First-principles data

DFT (r2SCAN) gives ordered Ba₀.₅Sr₀.₅ZnIn (No. 164) a spectral width of the indefinite-permittivity range of 0.00 eV and a mean imaginary part of the interband dielectric function from 800 to 2500 nm of 29.
DFT (r2SCAN) gives Nb3Ag (Cmmm) a spectral width of the indefinite-permittivity range of 0.00 eV and a mean imaginary part of the interband dielectric function from 800 to 2500 nm of 57.
r²SCAN+rVV10 predicts that UHg₂Cl₅ (No. 139) has a spectral width of the indefinite-permittivity range of 2.41 eV and a mean imaginary part of the interband dielectric function from 800 to 2500 nm of 0.21.
DFT (r2SCAN) gives GaZn₄Mg₅ (No. 123) a spectral width of the indefinite-permittivity range of 0.00 eV and a mean imaginary part of the interband dielectric function from 800 to 2500 nm of 58.
r²SCAN+rVV10 predicts that PdNTe (No. 14) has a spectral width of the indefinite-permittivity range of 0.35 eV and a mean imaginary part of the interband dielectric function from 800 to 2500 nm of 17.
DFT (r2SCAN) predicts that Ag₆ScY (No. 12) has a spectral width of the indefinite-permittivity range of 0.00 eV and a mean imaginary part of the interband dielectric function from 800 to 2500 nm of 31.
DFT (r2SCAN) gives Zr₂HfSc₃ (No. 59) a spectral width of the indefinite-permittivity range of 0.00 eV and a mean imaginary part of the interband dielectric function from 800 to 2500 nm of 46.
DFT (r2SCAN) predicts that CuNi₃Y₂Ge₄ (No. 115) has a spectral width of the indefinite-permittivity range of 0.00 eV and a mean imaginary part of the interband dielectric function from 800 to 2500 nm of 28.